- α-cristobalite SiO2(101) surface with a single-silanol density of 4.9 nm⁻², reaction O-Mo(NtBu)2(NMe2)* + H → O-Mo(NtBu)2* + HNMe2 (ligand's removal by a hydrogen atom; following O-H* + Mo(NtBu)2(NMe2)2 → O-Mo(NtBu)2(NMe2)* + HNMe2; the grafted Mo is bonded to one O of the surface), lateral cell area of 1.63 nm²: RPBE//r2SCAN+rVV10 (remark: not checked against measurements) reaction energy from separated reactants to separated products -1.18 eV, E(adsorbed products) − E(separated reactants), before desorption -1.65 eV, E_des of the gaseous product 0.47 eV
- InGaZnO4 in the amorphous state, Ga atom (bonded to 4 O at 1.80 to 1.91 Å), quenched structure 8, no defects: HSE06 on r2SCAN geometries (remark: such values missed their lab check; a learned potential made the glass; the sign means little, as η is near 1) NQCC C_Q for Ga-71 -17.0 MHz
- elementary step CF3C(O)CHC(CF)O* + * → CC(O)CHC(CF3)O* + F* on Ru(0001): r2SCAN+rVV10//rev-vdW-DF2 (remark: the same calculation in rev-vdW-DF2 missed its lab check) reaction barrier measured from the adsorbed reactant 0.49 eV
- In-Zn-O in the amorphous phase (In:Zn at. ratio 1:2), O atom (neighbours Zn at 1.95 Å (which has 4 O), In at 2.02 Å (5 O), In at 2.04 Å (4 O); 2.39 Å from the defect) at an O vacancy (charge +2; the missing O was bonded to 3 In and 1 Zn; nearest metals In at 2.3 Å, Zn at 2.5 Å, In at 2.7 Å, In at 3.2 Å and In at 3.3 Å): r²SCAN (remark: such values missed their lab check; a learned potential made the glass) nuclear quadrupole coupling constant C_Q of ¹⁷O 5.50 MHz, EFG asymmetry parameter η 0.44
- copper dialuminide (CuAl2) in I4/mcm, substitutional-interstitial Ti-H pair (Ti on the Al site), θ phase structure, 96-site supercell, 3.49 Å apart, sharing no host neighbours, H beside 2 Al: PBEsol on rescaled r2SCAN geometries (remark: not checked against measurements; the interaction reaches far, so further shells and periodic images may matter) E_b (positive if bound) -0.075 eV
- reaction [NiF3(H2O)3]⁻(aq) ⇌ [NiF3(OH)(H2O)2]²⁻(aq) + H⁺(aq): r2SCAN-D4/SMD//B3LYP-D4 with no outer waters and a literature proton hydration energy (remark: the same calculation in ωB97M-V/SMD missed its lab check; the method's mean absolute error on like measurements is 4.0 log units; a species may have a lower form) −log₁₀ K_a (T = 25 °C) 16.6
- monoclinic HfO2 in P21/c, Ti on Hf's site next to interstitial O, charge -2, on the O site with 3 Hf at 2.04 to 2.14 Å: r²SCAN Q_O (Bader, single atom at r = 0.6 Å from the defect centre) -1.30 e, Q_Hf (Bader, single atom at r = 1.5 Å from the defect centre) 2.62 e, Q_O (Bader, single atom at r = 2.1 Å from the defect centre) -1.20 e, Q_Hf (Bader, single atom at r = 2.3 Å from the defect centre) 2.63 e, ⟨q_Bader⟩ over 2 O atoms at 2.4 Å from the defect centre -1.29 e, Q_Hf (Bader, single atom at r = 2.4 Å from the defect centre) 2.63 e
- Si(100)-(2×1), with one NH2 and one H on each dimer, and every NH2 on the same side of the row, band of the symmetric N-H stretch of weakly hydrogen-bonded NH2 bonded to Si (one mode per cell) at the reacting site after the step N-H* + SiMe3(NMe2) → N-SiMe3* + HNMe2, 1.2 nm² cell: r2SCAN+rVV10 (remark: the product may have lower forms; rough for a hydrogen-bonded group) anharmonic vibrational frequency in the Morse approximation 3326 cm⁻¹
- clean Mo(110) compared with amorphous SiO2 with an OH density of 4.1 nm⁻², initial uptake of MoCl5 after the inhibitor (dimethylamino)trimethylsilane (100 Pa; a layer with a one-molecule gap in each cell wherever it stays), precursor gas at 10 Pa: transition-state theory on r2SCAN+rVV10 (no better than guessing on published processes) (remark: this method missed its lab check on sticking probabilities; first steps on ideal surfaces, not a film's selectivity; one patch of a glass that a learned potential made; the slab has a lower form; this approach missed its lab check on selectivity; uptake on Mo(110) may be too high) base-10 logarithm of the uptake rate on Mo(110) relative to SiO2 at 250 °C 6.2
- *Mo(NH)(CO)3 → *Mo(NH)(CO)2 + *CO on β-Mo2N(001) (Mo/N-terminated): harmonic transition-state theory on rev-vdW-DF2 (remark: this method missed its lab check on barriers; only an estimate, as no saddle converged) log10(k_f/s⁻¹) at 200 °C 8.9, log10(k_f/s⁻¹) at 300 °C 9.6, log10(k_f/s⁻¹) at 400 °C 10.1, log10 k_b (s⁻¹ per site, unit coverages) at 300 °C 8.3
- MoF6(ads) on H-precovered Mo(321) with an H areal density of 10.8 × 10^14 cm⁻², lateral cell area: 1.11 nm²: rev-vdW-DF2 (remark: an adsorbed state may be short-lived; a ligand has nearly left the adsorbed molecule) minimum Mo-Mo bond length between adsorbate and surface 2.55 Å, shortest adsorbate-to-substrate F–Mo bond distance 2.12 Å, longest Mo–F bond in the adsorbed species 2.37 Å
- wurtzite gallium nitride in P63mc, complex formed by a N-site vacancy and a Fe dopant on a Ga site, charge +3, spin 5/2, about C3v symmetry, nucleus: Fe with 4 N at 1.90 to 2.33 Å and 3 Ga at 2.71 Å, part of the defect and with the most spin: DD-PBE0 on HSE06 geometries ∫(ρ↑ − ρ↓) dV over the atom's Voronoi cell 4.003 electrons
- AlH(dmap) adsorbed on Al/Ni-terminated NiAl(110), dmap: 1-dimethylamino-2-propoxide: rev-vdW-DF2 r(Al–N) within the adsorbate 2.14 Å, longest C–N bond in the adsorbed species 1.49 Å, r(Al–H) within the adsorbate 1.61 Å
- diffusion of the Co vacancy along the coincidence interface of B20 CoSi(001) with TiN(001), 4:9 coincidence cell, rotation angle 0°, TiN strained by -2.4% and -2.4%: RPBE (remark: the same calculation in r2SCAN missed its lab check; an idealized interface; not relaxed in its magnetic state; the saddle's electronic state is unsure; the interface was relaxed in a higher electronic state) excess migration barrier over bulk for the easiest direction -1.17 eV, migration barrier in the easiest direction minus the bulk's, plus the segregation energy -1.26 eV
- amorphous mixed oxide of indium, gallium and zinc in the atomic proportions 1:3:6, O atom (neighbours Ga at 1.83 Å (which has 4 O), Zn at 1.97 Å (4 O), Zn at 2.10 Å (4 O), Zn at 2.25 Å (5 O); 2.92 Å from the defect) at an O vacancy (charge +1; the missing O was bonded to 1 Ga and 3 Zn; nearest metals Zn at 1.7 Å, Zn at 1.7 Å, Zn at 2.5 Å, Ga at 2.8 Å and Zn at 3.1 Å): HSE06 on r2SCAN geometries (remark: not checked against measurements; a learned potential made the glass; this form is never the stable one in HSE06) isotropic ¹⁷O hyperfine constant a_iso -53.7 MHz, smallest-magnitude principal value of the ¹⁷O hyperfine tensor -47.2 MHz, ¹⁷O HFC tensor principal value of intermediate magnitude -47.2 MHz, oxygen-17 principal hyperfine parameter A of largest magnitude -66.8 MHz
- perovskite compound LaScO3, (001) epilayer with +1% biaxial strain, sp. gr. P21/m: LDA (remark: not checked against measurements) strain energy relative to the unstrained cell 14.2 meV per formula unit, mean in-plane stress (positive for tension) 3.2 GPa
- (2×2) phase of fcc-site O on Ir(111) at 1/4 ML coverage, O atom (in C5MoO5; bonded to C and Mo; one of 2 alike) of reacted Mo(CO)6 (split into C5MoO5 (on Ir and O) and CO (on Ir)), 0.98 nm⁻² coverage: PBEsol ΔSCF on r2SCAN+rVV10 geometries (remark: its lab check passed, but had no case like this; other products may be lower) O 1s XPS peak position on a Fermi-referenced binding-energy scale calibrated with one measured line 531.11 eV
- gas-phase dissociation TiCpCl → TiCp + Cl: r2SCAN-D4//ωB97X-D3(BJ) (remark: not checked against measurements; a ground state's spin is unsure) ΔE_diss(0 K) 5.52 eV
- lone indium adatom on suspended monolayer 1H-MoS2 with one oxygen dopant replacing an S atom of the upper face, initial adsorption site, atom arriving from below: r2SCAN+rVV10 (remark: this method missed its lab check) atom height above the monolayer mid-plane -3.75 Å
- Si dangling bond (backed by two Si and one O) with P in place of the Si near the interface of Al2O3 on Si(001), interface 1 (Al2O3 on the upper Si(001) face), 0.6 Å into the Si: TASK (remark: one site in one model; one charge is only metastable; the same calculation in HSE06 missed its lab check) thermodynamic charge-state transition energy (+1/0) from the top of the silicon valence band -0.42 eV, thermodynamic charge-state transition energy (0/-1) from the top of the silicon valence band -0.15 eV
- adsorbate-free (111) surface of CoSi2 with Si/Co/Si as its top three atomic layers, N atom (bonded to 2 C and Hf) of intact adsorbed Hf(NMe2)4, 0.91 nm⁻² coverage: r2SCAN ΔSCF on r2SCAN+rVV10 geometries (remark: not checked against measurements; the hole is probably overscreened in this small cell) N 1s CLS (reference: N bonded to 2 C and Hf in gaseous Hf(NMe2)4, adsorbate-free surface WF added) 0.49 eV, final-state (screening) part of the N 1s shift (relative to N bonded to 2 C and Hf in gaseous Hf(NMe2)4, after adding the adsorbate-free surface's work function) -1.64 eV
- bare, unpassivated (0001) surface of the α polymorph of Al2O3, N atom (in C6H16NSi; bonded to 2 C and Si, and to Al of the surface) of reacted SiH3(NiPr2) (split into C6H16NSi (on Al and O) and H (on Al)), 0.73 nm⁻² coverage: HSE06 ΔSCF on r2SCAN+rVV10 geometries (remark: its lab check passed, but had no case like this; other products may be lower) N 1s core ionization energy (relative to the vacuum level of the surface with no adsorbate, calibrated using one experimental peak) 404.66 eV
- amorphous Si3N4 with 4.3×10¹⁴ cm⁻² NH2 and 4.3×10¹⁴ cm⁻² NH, reaction CHO2* + H2 → HCOOH + H* at a full inhibitor layer of HCOOH (bound by HCOOH + NH2* → CHO2* + NH3; 4.3 per nm²), slab cell with a surface area of 1.16 nm²: HSE06-D3(BJ)//r2SCAN+rVV10 (remark: r2SCAN+rVV10 missed its lab check on layers' densities and losses; its edge-sharing tetrahedra may be unusually reactive; one patch of a glass that a learned potential made; the slab has a lower form) barrier height measured from the adsorbed state 1.99 eV, E_TS relative to the separated reactants 1.87 eV, final-state energy with products adsorbed, relative to reactants at infinite separation 0.74 eV, reaction energy from the separated reactants to the separated products 0.92 eV, product desorption energy 0.18 eV
- initially bare Si0.5Ge0.5(100), with buckled dimers (p(2×2)), after adsorbing 9.8 F per nm², reaction 1/2 F2(g) → F(surface), A = 1.23 nm² per surface cell: rev-vdW-DF2//r2SCAN+rVV10 (remark: r2SCAN+rVV10 missed its lab check on metals; a rebuilt layer, which a real surface needn't reach; one random arrangement of the alloy) average reaction energy from zero to this coverage -4.26 eV, average reaction energy from 8.2 per nm² to this coverage -4.18 eV
- gaseous AsN, name: arsenic mononitride: ωB97X-D3(BJ) arsenic–nitrogen distance 1.594 Å
- gas-phase DEA pathway of BO(OH) with BO⁻ as the ionic fragment and OH as the neutral fragment: ωB97M-V//ωB97X-D3(BJ) (remark: not checked against measurements) thermodynamic energy threshold E_thr at 0 K 3.55 eV